DFT results

When the NiPd2Te2 (010) surface (Ibam, #72) (no spin) is calculated with r2SCAN+rVV10, the surface energy σ is 0.42 J m-2.